When the product complex of the gas-phase ligand exchange NbH3F2 + SiH4 → NbH4F + SiH3F (singlet) is calculated with ωB97X-D3(BJ), the Nb–H Mayer bond order (longer extra bond linking the reactants) is 0.20 and the total Hirshfeld charge of the reactant 1 fragment is -0.18 e.